crystal  space group  case  theory  result
Sc2In3AlN6  P31m  Si substituting for N (next to 3 In and 1 Sc), 1 in 18  r²SCAN  total magnetization of the cell 0.995 Bohr magnetons; max. atomic spin moment m<sub>s</sub> 0.171 Bohr magnetons
CoNiCuAl<sub>3</sub>  P4mm, tetragonal  -  HSE  net magnetic moment μ 0.15 μB/atom